Simulation summary

## monoclinic hafnium(IV) oxide [P2$_{1}$/c], Zr substitutional on Hf paired with a S substitutional on O, charge -1, spin 1/2, on the O site with 3 Hf at a mean 2.08 Å, about C1 symmetry, nucleus: O with 3 Hf at 2.13 to 2.25 Å and 1 Zr at 2.18 Å, 2.18 Å from the atom with the most spin
PBEsol on HSE06 geometries results
¹⁷O A$_{iso}$: 2.12 MHz
A$_{dip}$(¹⁷O) (A∥ = A$_{iso}$ + 2A_dip): -5.54 MHz
¹⁷O quadrupolar coupling constant C$_{Q}$: -0.43 MHz
∫(ρ↑ − ρ↓) dV over the atom's Voronoi cell: 0.066 electrons

## θ-Al2O3 [C2/m], N on O's site next to a vacancy of O, charge 0, spin 1/2, on the O site with 3 Al at a mean 1.83 Å and the O site with 4 Al at a mean 1.93 Å, about Cs symmetry, nucleus: O with 3 Al at 1.75 to 1.87 Å, 3.41 Å from the atom with the most spin, mean of 2 alike
HSE06 hybrid DFT results
remark: this charge is never the stable one
¹⁷O A$_{iso}$: -8.45 MHz
A$_{dip}$(¹⁷O) (A∥ = A$_{iso}$ + 2A_dip): -1.98 MHz
¹⁷O quadrupolar coupling constant C$_{Q}$: 3.99 MHz
quadrupolar asymmetry parameter η$_{Q}$: 0.24
∫(ρ↑ − ρ↓) dV over the atom's Voronoi cell: 0.018 electrons
s contribution to the site's PAW-sphere spin magnetisation: 0.001 electrons

## alpha-quartz SiO2 [P3221], Ga on Si's site next to Sn on Si's site, charge 0, spin 1/2, about C1 symmetry, nucleus: O with 1 Si at 1.60 Å and 1 Ga at 1.78 Å, 2.68 Å from the atom with the most spin
r2SCAN on HSE06 geometries results
remark: in a test radical the isotropic part was over 25% off the all-electron value
¹⁷O A$_{iso}$: -17.5 MHz
A$_{dip}$(¹⁷O) (A∥ = A$_{iso}$ + 2A_dip): -20.0 MHz

## monoclinic ZrO2 [P21/c], Cl on O's site next to interstitial F, charge -1, spin 1/2, on the O site with 3 Zr at a mean 2.09 Å, about C1 symmetry, nucleus: O with 4 Zr at 2.13 to 2.23 Å, 2.17 Å from the atom with the most spin
HSE06 hybrid DFT results
¹⁷O A$_{iso}$: 0.92 MHz
A$_{dip}$(¹⁷O) (A∥ = A$_{iso}$ + 2A_dip): -2.99 MHz
¹⁷O quadrupolar coupling constant C$_{Q}$: -0.89 MHz
quadrupolar asymmetry parameter η$_{Q}$: 0.62
∫(ρ↑ − ρ↓) dV over the atom's Voronoi cell: 0.037 electrons
PAW-sphere p spin population of the atom: 0.003 electrons

## HfZrO4 [Pc], Sc on Hf's site next to Ta on Hf's site, polar orthorhombic phase, Hf and Zr in alternate (001) planes, charge -1, spin 1/2, about C1 symmetry, nucleus: O with 1 Ta at 2.05 Å, 2 Zr at 2.10 to 2.20 Å and 1 Sc at 2.39 Å, 2.05 Å from the atom with the most spin
PBEsol on HSE06 geometries results
¹⁷O A$_{iso}$: 2.25 MHz
A$_{dip}$(¹⁷O) (A∥ = A$_{iso}$ + 2A_dip): -1.99 MHz
¹⁷O quadrupolar coupling constant C$_{Q}$: -1.28 MHz
∫(ρ↑ − ρ↓) dV over the atom's Voronoi cell: 0.021 electrons

## C-type yttrium sesquioxide, Bi substitutional on Y, charge -3, spin 1/2, on the Y site with 6 O at a mean 2.28 Å, about C1 symmetry, nucleus: O with 4 Y at 2.23 to 2.33 Å, 3.49 Å from the atom with the most spin
r2SCAN on HSE06 geometries results
remark: this charge is never the stable one; in a test radical the isotropic part was over 25% off the all-electron value
¹⁷O A$_{iso}$: -14.4 MHz
A$_{dip}$(¹⁷O) (A∥ = A$_{iso}$ + 2A_dip): -3.54 MHz

## magnesium monoxide, O monovacancy paired with a B substitutional on Mg, charge +2, spin 1/2, about Cs symmetry, nucleus: O with 6 Mg at 2.07 to 2.15 Å, 3.69 Å from the atom with the most spin
DD-PBE0 on HSE06 geometries results
¹⁷O A$_{iso}$: -18.4 MHz
A$_{dip}$(¹⁷O) (A∥ = A$_{iso}$ + 2A_dip): -2.91 MHz
¹⁷O quadrupolar coupling constant C$_{Q}$: -0.54 MHz
∫(ρ↑ − ρ↓) dV over the atom's Voronoi cell: 0.019 electrons

## zinc monoxide, In substitutional on Zn paired with an Ag substitutional on Zn, charge +1, spin 1/2, about C1 symmetry, nucleus: O with 3 Zn at 1.97 to 1.98 Å and 1 Ag at 2.19 Å, 2.19 Å from the atom with the most spin
HSE06 hybrid DFT results
¹⁷O A$_{iso}$: -45.5 MHz
A$_{dip}$(¹⁷O) (A∥ = A$_{iso}$ + 2A_dip): -30.5 MHz
¹⁷O quadrupolar coupling constant C$_{Q}$: -3.04 MHz
quadrupolar asymmetry parameter η$_{Q}$: 0.16
∫(ρ↑ − ρ↓) dV over the atom's Voronoi cell: 0.181 electrons
s contribution to the site's PAW-sphere spin magnetisation: 0.007 electrons

## beta-gallium sesquioxide [C2/m], Li substitutional on Ga, charge 0, spin 1, on the Ga site with 4 O at a mean 1.84 Å, about C1 symmetry, nucleus: O with 1 Li at 1.97 Å and 2 Ga at 2.02 Å, with the most spin
PBEsol on HSE06 geometries results
¹⁷O A$_{iso}$: -11.8 MHz
A$_{dip}$(¹⁷O) (A∥ = A$_{iso}$ + 2A_dip): -46.9 MHz
¹⁷O quadrupolar coupling constant C$_{Q}$: -8.67 MHz
∫(ρ↑ − ρ↓) dV over the atom's Voronoi cell: 0.673 electrons